First-principles data

When the reaction In* + 3 F* + 2 Si(CH3)3(OCH3)(g) → In vacancy + InF(OCH3)2(g) + 2 SiF(CH3)3(g) at a top In atom (originally bonded to 3 O and 3 F) on fluorinated In₂O₃(111) surface of the bixbyite phase at a F coverage of 3.4 nm⁻² (surface area of 1.78 nm² per cell) is calculated with HSE06-D3(BJ)//r2SCAN+rVV10 (remark: r2SCAN+rVV10 missed its lab check on which materials etch), the ΔE_rxn per atom removed (overall reaction) is 5.75 eV.

We ran RPBE//r2SCAN+rVV10 on the reaction Zn* + 2 F* + CH4(g) → Zn vacancy + ZnF(CH3)(g) + HF(g) at a top Zn atom (originally bonded to 5 F) on (101) ZnF₂ surface (surface area of 1.32 nm² per cell) (remark: r2SCAN+rVV10 missed its lab check on which materials etch) and found that its ΔE_rxn per atom removed (overall reaction) is 2.63 eV.

When the reaction Ag* + Cl* + THF(g) → Ag vacancy + AgCl(THF)(g) at a top Ag atom (originally bonded to 4 Cl) on (100) AgCl surface (surface area of 1.81 nm² per cell) is calculated with ωB97M-V//r2SCAN+rVV10 (remark: not checked against measurements; the whole slab distorted, so it may not be the real surface), the ΔE_rxn per atom removed (overall reaction) is 2.19 eV.

When the etch reaction GaF3(s) + 2 C2H6(g) → GaF(C2H5)2(g) + 2 HF(g) of periodic bulk crystal of GaF₃ (R-3c) is calculated with r2SCAN+rVV10, the ΔE_rxn per atom removed (overall reaction) is 4.68 eV.

We ran HSE06-D3(BJ)//r2SCAN+rVV10 on the reaction Sc* + 3 F* + 3 Ga(NMe2)3(g) → Sc vacancy + Sc(NMe2)3(g) + 3 GaF(NMe2)2(g) at a top Sc atom (originally bonded to 6 F) on sixfold-coordinated site on ScF₃(100) (surface area of 1.62 nm² per cell) (remark: r2SCAN+rVV10 missed its lab check on which materials etch; includes a rearrangement of the surface; the vacancy's form may be peculiar to r2SCAN+rVV10) and found that its ΔE_rxn per atom removed (overall reaction) is 6.95 eV.

When the reaction Al* + 3 F* + N2H4(g) → Al vacancy + AlF3(N2H4)(g) at a top Al atom (originally bonded to 6 F) on α-AlF3(01-12) at its sixfold site (1.92 nm² cell) is calculated with ωB97M-V//r2SCAN+rVV10 (remark: not checked against measurements), the ΔE_rxn per atom removed (overall reaction) is 3.71 eV.

We ran RPBE//r2SCAN+rVV10 on the reaction Zr* + 4 F* + SiH4(g) → Zr vacancy + ZrHF3(g) + SiH3F(g) at a top Zr atom (originally bonded to 6 F) on β-ZrF4(-111) (1.80 nm² cell) (remark: r2SCAN+rVV10 missed its lab check on which materials etch) and found that its ΔE_rxn per atom removed (overall reaction) is 1.66 eV.

We ran ωB97M-V//r2SCAN+rVV10 on the etch reaction SnF4(s) + 2 C2H6(g) → SnF2(C2H5)2(g) + 2 HF(g) of bulk SnF4 (I4/mmm) (remark: only r2SCAN+rVV10 has a lab check's verdict) and found that its ΔE_rxn per atom removed (overall reaction) is 2.89 eV.

When the reaction La* + 3 HCl(g) + CO(g) → La vacancy holding 3 H + LaCl3(CO)(g) at a top La atom (originally bonded to 6 O) on clean hexagonal La₂O₃(0001) surface (surface area of 1.20 nm² per cell) is calculated with ωB97M-V//r2SCAN+rVV10 (remark: not checked against measurements), the ΔE_rxn per atom removed (overall reaction) is -1.38 eV.

When the reaction Al* + 3 F* + CH3SH(g) → Al vacancy + AlF2(SCH3)(g) + HF(g) at a top Al atom (originally bonded to 3 F and 3 O) on fluorine-passivated α-Al₂O₃(0001) with 10.2 fluorine atoms per nm² (for a reconstructed variant of the surface, lateral cell area 1.37 nm²) is calculated with RPBE//r2SCAN+rVV10 (remark: r2SCAN+rVV10 missed its lab check on which materials etch; the surface has many rebuilt forms, and lower ones may exist), the ΔE_rxn per atom removed (overall reaction) is 3.45 eV.

When the etch reaction BaF2(s) + HCOOH(g) → BaF(HCOO)(g) + HF(g) of periodic bulk crystal of BaF₂ (Fm-3m) is calculated with rev-vdW-DF2//r2SCAN+rVV10 (remark: only r2SCAN+rVV10 has a lab check's verdict), the ΔE_rxn per atom removed (overall reaction) is 3.48 eV.

When the etch reaction CrF3(s) + Hacac(g) → CrF2(acac)(g) + HF(g) of periodic bulk crystal of CrF₃ (R-3c) is calculated with RPBE//r2SCAN+rVV10 (remark: only r2SCAN+rVV10 has a lab check's verdict), the ΔE_rxn per atom removed (overall reaction) is 1.31 eV.

When the reaction Mg* + 2 F* + C2H6(g) → Mg vacancy + MgF(C2H5)(g) + HF(g) at a top Mg atom (originally bonded to 5 F) on (110) MgF₂ surface (surface area of 1.58 nm² per cell) is calculated with rev-vdW-DF2//r2SCAN+rVV10 (remark: r2SCAN+rVV10 missed its lab check on which materials etch), the ΔE_rxn per atom removed (overall reaction) is 7.53 eV.

We ran HSE06-D3(BJ)//r2SCAN+rVV10 on the reaction Hf* + 4 F* + 4 Zn(C2H5)2(g) → Hf vacancy + Hf(C2H5)4(g) + 4 ZnF(C2H5)(g) at a top Hf atom (originally bonded to 6 F) on amorphous HfOF2 (1.39 nm² cell) (remark: r2SCAN+rVV10 missed its lab check on which materials etch; one site of one small amorphous model) and found that its ΔE_rxn per atom removed (overall reaction) is 7.36 eV.

We ran ωB97M-V//r2SCAN+rVV10 on the reaction Mn* + 2 Cl* + 2 CNCH3(g) → Mn vacancy + MnCl2(CNCH3)2(g) at a top Mn atom (originally bonded to 5 Cl) on MnCl2(10-14) (1.58 nm² cell) (remark: not checked against measurements) and found that its ΔE_rxn per atom removed (overall reaction) is 1.43 eV.

We ran r2SCAN+rVV10 on the etch reaction CdF2(s) + 2 C2H6(g) → Cd(C2H5)2(g) + 2 HF(g) of periodic bulk crystal of CdF₂ (Fm-3m) and found that its ΔE_rxn per atom removed (overall reaction) is 5.02 eV.